Calculated properties

Formula, Symmetry, System, Theory, Remark, Result
HfSn2GeO8, Immm, -, hybrid DFT (HSE06), -, calculated minimum direct band gap 3.302 eV
CrRh3(311) surface, Pm-3m, 5.6 Å film, DFT (r2SCAN), doubtful, electronic density of states near the Fermi level (within about 0.2 eV) 1.195 states/eV per atom; DOS spin polarization near EF 31.66 %; maximum atom-resolved spin moment 3.413 μ_B
Sc4HfRu(110) surface, P4/mmm, 9.0 Å film, DFT (r2SCAN), -, surface energy γ 1.48 J/m2
TlAlMo2O8, P-3m1, "neutral vacant Mo site, 36-atom cell", evGW0@r2SCAN, -, calculated largest Eg near the Fermi energy 3.516 eV; calculated HOMO-LUMO energy gap ΔEHL 3.516 eV
Ga3AlIn2Sb3As3, P1, -, TASK, doubtful, electron band mass 0.06 m0
MgPbSnS3(11-20) surface, P3m1, 7.9 Å film, hybrid DFT (HSE06), -, EA 3.08 eV
Cs2PbCl2IBr, Fmm2, -, PET-MAD-S 1.6 (machine-learned potential), -, mixing enthalpy with respect to I4/mmm Cs2PbCl2Br2 and I4/mmm Cs2PbCl2I2 1.714 meV per atom
Fe4AsP3Se4, P1, -, hybrid DFT (HSE06), doubtful, hole effective mass mh* harmonically averaged over directions 1.507 m0
TiTaW2, F-43m, "neutral O interstitial defect, 32-atom cell, from the pure elements", BEEF-vdW, doubtful: it includes the strain energy of another functional's geometry, energy of formation -2.32 eV
NiBi2F8, -, "neutral vacant Bi site in a sheet, 33-atom cell", DFT (PBEsol), -, total spin magnetic moment of the cell 7 μ_B; maximum atom-resolved spin moment 1.832 μ_B
Zr4FeCu3, P4/mmm, -, HSE03, -, calculated Eg 0.00 eV
Sc3Pd7(100) surface, C2/m, 14.1 Å film, BEEF-vdW, doubtful: it includes the strain energy of another functional's geometry, surface energy γ 1.41 J/m2
Ca3MgIn4(110) surface, P4/mmm, 7.9 Å film, HSEsol, doubtful: the cell's symmetry or starting geometry may have kept it from a lower structure, electronic density of states near the Fermi level (within about 0.2 eV) 0.496 states/eV per atom
BiO2(110) surface, C2/c, 10.7 Å film, r2SCAN+D3(BJ), -, workfunction 5.39 eV
Cu2HgGeSe2Te2, Fmm2, "(110) surface, 14.9 Å film", hybrid DFT (HSE06), doubtful, calculated minimum direct band gap 0.572 eV
Ba5Cr5O14, P-3m1, "S substituting for O (2-fold site), 1 in 14", DFT (r2SCAN), not the ground state, substitution energy E_sub 2.23 eV
Hf2ZrN2(11-20) surface, R3m, 6.4 Å film, HSE12s, -, electronic density of states near the Fermi level (within about 0.2 eV) 0.642 states/eV per atom
MgScNiCu(110) surface, F-43m, 4.4 Å film, DFT (LDA), doubtful: it includes the strain energy of another functional's geometry, surface energy γ 1.62 J/m2
Ru3Co2Cu(010) surface, Amm2, 5.2 Å film, DFT (PBEsol), -, workfunction 4.61 eV
ScAsS3, Pnma, -, HSE06+D3(BJ), -, calculated largest Eg near the Fermi energy 1.591 eV; calculated HOMO-LUMO energy gap ΔEHL 1.591 eV
VIr2Al8, Immm, -, DFT (PBEsol), -, incompressibility 148 GPa
CsO3Br(11-20) surface, R3m, 6.4 Å film, DFT (r2SCAN), -, surface energy γ 0.20 J/m2
Zr2IrNiGe4, Pm, -, DFT (r2SCAN), -, calculated Eg 0.00 eV
BaCaB4F16, C2/m, -, r2SCAN+rVV10, -, electron band mass 1.32 m0
RhPt2Bi4, C2/m, -, PET-MAD-S 1.6 (machine-learned potential), -, lowest q = 0 optical phonon frequency ν_opt (minus sign if imaginary) 34.22 1/cm
Pt4CuSn, C2/m, -, MACE-MPA-0 (machine-learned potential), without LO-TO splitting, highest optical phonon frequency at Γ 191 1/cm
W3RuIr2, P4/mmm, "(101) surface, 8.0 Å film", DFT (r2SCAN), -, electronic density of states near the Fermi level (within about 0.2 eV) 0.888 states/eV per atom
Hf3ZrTi2N6, P1, "neutral Hf vacancy (site 2 of 3), 36-atom cell", DFT (r2SCAN), -, average outward relaxation of the first-neighbor shell around the defect 0.080 Å; maximum host-atom displacement Δr_max 0.145 Å
InGa3Al6As6Sb4, C2, -, PET-OMat-S+D3(BJ) (machine-learned potential), -, mean atomic volume 25.8 Å³ per atom
Bi2InFeO6, R3, "neutral O vacancy (4-fold site), 30-atom cell", PBEsol+DMFT, -, maximum dynamically screened moment of a d shell in the paramagnetic state 4.724 μ_B; largest instantaneous d-electron local moment 4.750 μ_B
Co3Si, P63/mmc, "Mg substituting for Si, 1 in 6", AM05, doubtful: it includes the strain energy of another functional's geometry, substitution energy E_sub 3.49 eV
Pt5Pd3(110) surface, P4/mmm, 9.8 Å film, HSEsol, -, workfunction 5.62 eV